Simulation summary

DD-r2SCANH+SOC gives the point defect Hg_Zn[0] (next to 3 S and 1 Se) in HgZn2SSe2 in P3m1 (24-atom cell) a computed largest energy gap near the Fermi level of 0.992 eV and a computed E_LUMO − E_HOMO of 0.992 eV. GGA-PBEsol gives Hf3Nb3SnSi in R-3 a computed electronic band gap of 0.00 eV.